Calculated properties

## Ge$_{4}$WZrO$_{8}$ (space group P2/m)
PBEsol results
mean bond length between the Zr site and its 6 nearest neighbours: 2.105 Å

## Zr$_{4}$S$_{5}$TeSe$_{2}$ (space group Cm)
PBEsol results
mean bond length between the Zr site and its 6 nearest neighbours: 2.622 Å

## ZrGeSi$_{2}$O$_{8}$ (space group P2/m)
PBE results
mean bond length between the Zr site and its 6 nearest neighbours: 2.074 Å

## HfZrSe4 (space group Pc)
PBEsol results
mean bond length between the Zr site and its 6 nearest neighbours: 2.716 Å

## ZrPtS$_{2}$Se$_{2}$ (space group P2/m)
PBE+D3(BJ) results
mean bond length between the Zr site and its 6 nearest neighbours: 2.598 Å

## ZrSi$_{3}$O$_{8}$ (space group P2/m)
PBE results
mean bond length between the Zr site and its 6 nearest neighbours: 2.066 Å

## ZrSnS$_{4}$ (space group C2/m)
rev-vdW-DF2 results
mean bond length between the Zr site and its 6 nearest neighbours: 2.582 Å

## ordered Hf$_{0.25}$Zr$_{0.75}$O$_{2}$ (space group C2/m)
PBEsol results
mean bond length between the Zr site and its 6 nearest neighbours: 2.093 Å